According to HSEsol, YScTa₂O₈ (P2) (remark: doubtful: it includes the strain energy of another functional's geometry) has an energy of mixing from YTaO4 and ScTaO4 in the P2/c structure of 21.63 meV/atom.